Task: estimate the DFT-r2SCAN result for trigonal BaOSZn (P3m1).
Answer: nearest neighbours (Zn–O) 1.89 Å, nearest neighbours (Zn–S) 2.46 Å and nearest neighbours (Ba–O) 2.51 Å

Q: What does DFT-r2SCAN give for triclinic Ca₂HNaO₉Si₃ (P1̄)?
A: The nearest neighbours (H–O) is 1.04 Å, the nearest neighbours (Si–O) is 1.60 Å, the nearest neighbours (Na–O) is 2.30 Å and the nearest neighbours (Ca–O) is 2.31 Å.

Task: estimate the DFT-r2SCAN result for La2Ni2Ge2C (C2/m).
Answer: nearest neighbours (Ni–C) 1.77 Å, nearest neighbours (Ni–Ge) 2.37 Å and nearest neighbours (La–C) 2.74 Å

Task: estimate the DFT-r2SCAN result for tetragonal Al₂Fe₂HfIr₂Ti (P4̄m2).
Answer: nearest neighbours (Fe–Al) 2.59 Å, nearest neighbours (Ir–Al) 2.59 Å, nearest neighbours (Ti–Fe) 2.59 Å, nearest neighbours (Ti–Ir) 2.59 Å and nearest neighbours (Hf–Ir) 2.65 Å